Simulation summary

With DFT-HSE06, we obtain for Nb incorporated on the Mo sublattice paired with a vacant S site (Nb_Mo–Va_S) in molybdenite (MoS2) (P63/mmc) a charge-state transition level (0/-) referenced to the VBM of 0.02 eV, a charge-state transition level (0/-) under the CBM of 1.42 eV, a charge-state transition level (-/2-) referenced to the VBM of 1.32 eV and a charge-state transition level (-/2-) under the CBM of 0.11 eV. With DFT-HSE06, we obtain for C incorporated on the O sublattice (C_O) in sinoite (Si2ON2) a charge-state transition level (-/2-) referenced to the VBM of 4.95 eV and a charge-state transition level (-/2-) under the CBM of 1.64 eV.